According to HSE06-D3(BJ)//r2SCAN+rVV10, the reaction O-H* + SiMe3(NMe2) + H2O → O-SiMe3* + HNMe2 + H2O (first ligand exchange) on silanol-terminated SiO2(101) in the α-cristobalite structure, αOH = 4.9 OH/nm² (single silanols only) (lateral cell area of 1.63 nm²) (remark: not checked against measurements) has a co-adsorption energy of both molecules before reaction (negative if bound) of -1.72 eV, a reaction energy (from the separated reactants to the separated products) of -1.07 eV, a reaction energy (from the separated reactants to the adsorbed products, before desorption) of -2.08 eV and a desorption energy of both gaseous products of 1.01 eV.
At the PBEsol level, Cu transport along the (10-13)/[1-210] symmetric tilt grain boundary in hexagonal close-packed Ru (remark: the same calculation in r2SCAN missed its lab check) shows a segregation energy from its most stable site in bulk Ru (negative if bound) of -0.62 eV.
At the r2SCAN + T-matrix and Boltzmann transport level, a vacant B lattice site in BN (F-43m, No. 216) (charge state -3, free-carrier scattering neglected) (remark: this method missed its lab check on dopants that give free carriers; the defect's scattering is probably a little low; a lower structure may have been missed; this charge state may not be the stable one) shows a lattice thermal conductivity at 300 K (1e17 defects/cm³) of 813 W/(m K), a lattice thermal conductivity at 300 K (1e18 defects/cm³) of 804 W/(m K), a lattice thermal conductivity at 300 K (1e19 defects/cm³) of 725 W/(m K), a lattice thermal conductivity at 300 K (1e20 defects/cm³) of 442 W/(m K) and a lattice thermal conductivity at 300 K (1e21 defects/cm³) of 180 W/(m K).
According to rev-vdW-DF2 on r2SCAN+rVV10 geometries, one Nb atom on suspended single-layer 1H-MoS2 with two vertically aligned S vacancies, one per face (remark: the same calculation in r2SCAN+rVV10 missed its lab check) has a binding energy (at its deepest site, against the free atom, positive if bound) of 5.90 eV, an energy relative to the free atom (at the transition state for passing through) of -2.44 eV, an energy relative to an adatom on the pristine sheet (at its deepest site) of -2.93 eV and an energy relative to an adatom on the pristine sheet (at the transition state for passing through) of 0.53 eV.
At the LAK on r2SCAN geometries level, an O atom (bonded to 2 In and 2 Zn; 3.25 Å from the defect) at an O vacancy (charge +2; the missing O was bonded to 1 Ga and 3 Zn; nearest metals Ga at 1.8 Å, Zn at 2.0 Å, Zn at 2.2 Å, Zn at 2.7 Å and In at 3.6 Å) in amorphous InGaZnO_x (In/Ga/Zn molar ratio 2/1/2) (remark: such values missed their lab check; a learned potential made the glass) shows a quadrupole coupling C_Q of ¹⁷O of -2.10 MHz.
At the transition-state theory on HSE06-D3(BJ)//r2SCAN+rVV10 level, the reaction O-H* + MoCl5 → O-MoCl4* + HCl at a full inhibitor layer of (dimethylamino)trimethylsilane (bound by SiMe3(NMe2) + H* → SiC3H9* + C2H7N; 2.7 per nm²), less one molecule per cell, on model native oxide of W: a-WO3, 4.1 OH nm⁻² (10 Pa gas pressure, 1.46 nm² cell) (remark: not checked against measurements; a product has no bond to the surface, and might desorb; a surface atom is drawn up, over an unknown barrier; its electronic state is in doubt; may be too low, as electrons probably enter the slab's coarsely sampled conduction band; one patch of a glass that a learned potential made; with estimated vibrations) shows a Arrhenius activation energy of desorption of the gaseous product (400 °C) of 0.23 eV and a log10 of the rate constant of desorption of the gaseous product in s⁻¹ (400 °C) of 13.0.
At the HSE06-D3//r2SCAN+rVV10 level, trisilylamine adsorbed on hydroxylated monoclinic ZrO2(-111), with 4.5 bridging OH per nm² (adsorbed without dissociation, 0.75/nm²) (remark: not checked against measurements) shows an adsorption energy (negative if bound) of -1.93 eV.
At the r2SCAN ΔSCF on r2SCAN+rVV10 geometries level, an O atom (bonded to H and C; donating an H bond to O) of intact adsorbed CF3COOH on half-monolayer (2×1) phase of O in triply coordinated sites on Mo(110) (at a coverage of 0.89/nm²) (remark: its lab check passed, but had no case like this; at best metastable, as a reacted form is lower) shows a core-level O 1s binding energy (from the Fermi level, calibrated to one measured line) of 533.16 eV.
According to rev-vdW-DF2, a single Pt_Si defect 1.5 Å beneath the Si-terminated IrSi(011) surface (indices refer to a cell with b < a < c) (remark: this method missed its lab check on pure metals; reference state: a whole plane shifted sideways, so it may depend on the slab's size) has a segregation energy (from the like site 4.5 Å deep, negative if this site is favored) of -0.46 eV.
At the LC-ωPBE-D3(BJ)/SMD//B3LYP-D4 with no outer waters level, [Cu(NO3)(H2O)3](aq) + NO3⁻(aq) ⇌ [Cu(NO3)2(H2O)2]⁻(aq) + H2O (ligand, in any protonation state: nitrate) (remark: the same calculation in ωB97M-V/SMD missed its lab check; the method's mean absolute error on like measurements is 8.8 log units) shows a log10 of the binding constant at 25 °C of -0.3.
At the CCSD(T)//ωB97X-D3(BJ) level, the gas-phase dissociative ionization e⁻ + BMe2Cl → BMe2⁺ + Cl + 2 e⁻ (remark: not checked against measurements) shows a thermochemical threshold energy at 0 K of 11.40 eV.
At the PBEsol level, (La + Cl)-doped rutile TiO2 (8-f.u. cell, 1 Ti replaced with La, 1 O replaced with Cl) (lowest-energy configuration found, zero stress, space group Imm2, ideal rutile axes a ≤ b) (remark: the same calculation in PBEsol on the r2SCAN+rVV10 structure missed its lab check) shows an optical permittivity along a of 5.77, an optical permittivity along b of 5.77 and an optical permittivity along c of 6.51.
At the HSE06 level, Pca2₁ ZrO2 with Ca on 3.12% and Mo on 3.12% of the cation sites (cell and ions relaxed to zero stress, single Zr30CaMoO64 SQS cell, single-domain state, 1 along the long axis, 3 along P measured from the fluorite phase) (remark: not checked against measurements) shows a piezoelectric constant e33 of -1.74 C/m², a piezoelectric constant e31 of -2.83 C/m², a piezoelectric constant e32 of -2.07 C/m², a piezoelectric constant e15 of -0.48 C/m² and a piezoelectric constant e24 of 0.52 C/m².
At the ωB97M-V//ωB97X-D3(BJ) level, gaseous Sn(dmamp)⁻ (rearranged, anion of: (1-dimethylamino-2-methyl-2-propoxo)tin) shows a ground-state spin multiplicity of 3.
At the r2SCAN level, Al on Ga's site next to interstitial F in wurtzite GaN (P63mc) (charge +1, Cs symmetry, local vibrational mode: the highest of 7) shows a harmonic wavenumber of 788 cm-1.
According to rev-vdW-DF2, NH-covered Si-terminated CoSi2(111) (lateral cell area: 1.12 nm²) (remark: not checked against measurements; the surface itself rearranges) has a mean formation energy per adsorbate (3.6 per nm², against NH3(g) and H2(g)) of -0.10 eV, a mean formation energy per adsorbate (9.9 per nm², against NH3(g) and H2(g)) of -0.02 eV, a mean formation energy per adsorbate (10.8 per nm², against NH3(g) and H2(g)) of 0.01 eV, a mean formation energy per adsorbate (11.7 per nm², against NH3(g) and H2(g)) of 0.03 eV and a mean formation energy per adsorbate (15.2 per nm², against NH3(g) and H2(g)) of 0.10 eV.
At the r2SCAN ΔSCF level, Ge incorporated on the Si sublattice (Ge_Si) in β-Si3N4 (charge -2, atom: Ge with 3 N at 1.94 to 2.01 Å, part of the defect) (remark: such values missed their lab check) shows a core-level Ge 2p binding-energy shift (relative to Ge on Si's site at charge 0) of -2.76 eV, an initial-state part of the Ge 2p shift (relative to Ge on Si's site at charge 0) of -2.66 eV and a final-state (screening) part of the Ge 2p shift (relative to Ge on Si's site at charge 0) of -0.10 eV.
At the B3LYP-D4/C-PCM level, the second transition state in the aqueous cleavage of the Si-O bond of Si(CH3)(OH)2-OSi(OH)3 (a cluster model of a low-k organosilicate) by water (3 further explicit waters, in pure water, associative path; at this point: Si-O breaks and H transfer) shows a Si-O distance (bond to the leaving group) of 2.026 Å and a magnitude of the imaginary frequency of 424 cm-1.
At the PBE0-D3(BJ)//ωB97X-D3(BJ) level, the gas-phase electron-impact dissociative ionization e + S2F2 → SF⁺ + SF + 2e (parent molecule: disulfur difluoride) (remark: not checked against measurements) shows a thermochemical threshold energy at 0 K of 13.50 eV.
At the r2SCAN + a Boltzmann size-effect model level, Li2AgAl (F-43m) ((001) top surface, current in that plane and perpendicular to [110], single crystal with fully diffuse surfaces) (remark: not checked against measurements; its bulk resistivity comes from a calculation that missed its lab check) shows a square-wire resistivity at 295 K (5 nm wide) of 25.0 μΩ cm, a square-wire resistivity at 295 K (10 nm wide) of 15.5 μΩ cm and a square-wire resistivity at 295 K (20 nm wide) of 10.8 μΩ cm.
According to rev-vdW-DF2, AlO on the (110) surface of tungsten has a net Bader charge on the adsorbate of -0.44 e, a work function change on adsorption (one adsorbate per 1.14 nm²) of -0.25 eV and a highest harmonic wavenumber of the adsorbate of 455 cm-1.
According to rev-vdW-DF2, the reaction Sc(acac)3* + H* → Sc(acac)2* + Hacac* on Al/Sc-terminated Al3Sc(111) (Hacac: acetylacetone (enol), acac: acetylacetonate) (remark: this method missed its lab check; DFT didn't follow the whole path) has an activation barrier from the separately adsorbed reactants of 2.01 eV.
According to r2SCAN+rVV10, a free-standing (110) slab of tetragonal (P42/nmc) HfO2 with 6 cation layers (reference cell for hkl: 3.6 × 3.6 × 5.2 Å, adsorbate loading per face: 2 HF per 26 Å²) (remark: not checked against measurements; it may have no barrier to the lower form; only metastable) has a spacing between cation layers 1 and 2 (counted from the surface, mean of both faces) of 2.529 Å, a spacing between cation layers 2 and 3 (counted from the surface, mean of both faces) of 2.516 Å and a spacing between cation layers 3 and 4 (counted from the surface, mean of both faces) of 2.525 Å.
At the LC-ωPBE-D3(BJ)/SMD//B3LYP-D4 level, the wet-etch step in which aqueous H2PO4⁻ breaks the Ge-O bond of the SiGe oxide model Ge(OH)3-OSiH3 (plus 3 explicit H2O, etchant conc. 1 M, proceeding associatively) (remark: this method missed its lab check) shows a Gibbs energy barrier at 25 °C (largest rise from the reactants or any minimum reached first) of 30.2 kJ/mol and a log10 of the Eyring rate per bond in s⁻¹ (25 °C, 1 mol/L of etchant) of 7.5.